Simulation summary

| Formula | Symmetry | System | Method | Remark | Result |
|---|---|---|---|---|---|
| monoclinic HfO2 | P21/c | Hg on Hf's site, in its lowest form at each charge | DD-r2SCAN | not checked against measurements | trap level E_t − E_v (-1/0) 1.65 eV; dε(0/-1)/dP, referenced to the VBM -5 meV/GPa; pressure coefficient of the depth of the (0/-1) charge transition level below the conduction band edge 13 meV/GPa |
| amorphous In-Zn oxide (In:Zn = 1:1) | - | In atom (bonded to 6 O at 2.15 to 2.26 Å), defect-free, quenched sample 1 | HSE06 on r2SCAN geometries | such values missed their lab check, which had only other elements; a learned potential made the glass | QCC C_Q for In-115 -167 MHz |
| polar orthorhombic (Pca21) Hf0.5Zr0.5O2 with Ge on 9.38% of the cation sites | - | stress-free, one quasi-random Zr15Hf14Ge3O64 cell | PBEsol | - | average low-frequency dielectric constant at constant strain 27.1; static relative permittivity ε_r along the long axis a at constant strain 20.6; low-frequency dielectric constant along [010], clamped cell 30.2; polar-axis (c) static dielectric constant, strain-clamped 30.4 |
| bare TiC(100) | - | reaction MoF6 → MoF4* + F* + F* (in which further bonds part too), 1.21 nm² cell | RPBE//r2SCAN+rVV10 | not checked against measurements; other bonds change too | reaction energy to the adsorbed products relative to the separated reactants (annealed surface) -2.21 eV |
| La in place of Ta in the a-Ta₂O₅ stack between TiN(001) electrodes, with an added 5.2 O/nm² | - | site in the amorphous Ta₂O₅ film with 7 O bonds, 10.3 Å from the electrode's outermost plane at interface 1, 8.6×10¹³ cm⁻² | r2SCAN | one site in one model; includes a wider rearrangement of the stack; a lone defect's would differ; not checked against measurements | formation energy at the electrode's Fermi level (against double hcp La and bcc Ta) -0.70 eV |
| 5-atom Ru cluster on TiN(111), with a full layer of O in the places of the next N, and H on one O in three | - | putative global minimum, unreacted with the surface | RPBE | the same calculation in r2SCAN+rVV10 missed its lab check; rests on an intact structure that is metastable against reacting with the surface; an idealized termination | E_b/n relative to isolated adatoms (positive = attractive) 2.30 eV; detachment energy of one atom to an isolated adatom 3.42 eV; energy per atom relative to the bulk metal 2.65 eV; average energy per atom needed to remove all atoms of the cluster from the surface to vacuum as free atoms 3.32 eV; E_3 + E_2 − E_N (adsorbed clusters, N the total number of atoms) 4.41 eV |
| gas-phase dissociative ionization e⁻ + HfCp(OMe)2 → HfCp(OMe) + OCH3⁺ (rearranged) + 2 e⁻ | - | - | r2SCAN-D4//ωB97X-D3(BJ) | not checked against measurements | thermochemical threshold E_th(0 K) 12.47 eV |
| decomposition of adsorbed SiHF₃ to adsorbed SiF₃ and adsorbed H on the silicon-terminated (101̄1) face of hexagonal MoSi₂ | - | - | harmonic transition-state theory on RPBE//rev-vdW-DF2 | the saddle is mainly another motion than the bond's breaking | log10(k_f/s⁻¹) at 200 °C 4.2; log10(k_f/s⁻¹) at 300 °C 5.5; log10(k_f/s⁻¹) at 400 °C 6.4; log10 of the reverse rate constant in s⁻¹ at 300 °C, per site at unit coverages 3.5; base-10 logarithm of the reactive sticking coefficient at 300 °C -10.6 |
| amorphous phase of In-Ga-Zn-O with 1:2:1 cation stoichiometry | - | O atom (bonded to 1 In, 1 Ga and 1 Zn; 3.45 Å from the defect) at interstitial H (charge -1; as H on metal; nearest metals Zn at 1.8 Å, In at 1.9 Å, Zn at 2.8 Å, Ga at 3.0 Å and Zn at 3.2 Å) | r2SCAN | such values missed their lab check; a learned potential made the glass; usually not the lowest form at this charge; includes a lasting rearrangement of the glass | ¹⁷O C_Q 4.98 MHz; EFG asymmetry parameter η 0.70 |
| substrate-free ZrO₂ film with a thickness of 6 cation layers, cut parallel to the (001) plane of the polar Pca21 crystal | - | polar c direction, ε_∥ = +1.5% (biaxial), each 27 Å² cell carrying 1 extra OH⁻ on its positive surface and 1 extra H⁺ on its negative surface | r2SCAN+rVV10 | not checked against measurements; sensitive to the arrangement of H; the k-mesh can miss a band edge | E_ea relative to the bulk conduction-band edge (positively polarised face) 2.43 eV; EA (bulk band edge, negative polar face) 2.22 eV |
| cyclo[CH(SiI2)CHCHCHCH] adsorbed on Co/Si-terminated CoSi(100) | - | - | rev-vdW-DF2 | this method missed its lab check; a bond is so stretched that an adsorbate may be little more than its pieces | E_f (vs. HI(g), SiH₄(g), CH₄(g), H₂(g)) 1.01 eV |
| a-SiO₂ with a surface OH coverage of 4.1 per nm² | - | MoCl5 adsorbed on a full inhibitor layer of butylphosphonic acid (bound by BuPO3H2 + OH* → PC4H10O3* + H2O; 3.4 per nm²), simulation cell cross-section 1.45 nm² | HSE06-D3(BJ)//r2SCAN+rVV10 | not checked against measurements; one patch of a glass that a learned potential made; the slab has a lower form | non-dissociative adsorption energy (negative if bound) -0.90 eV |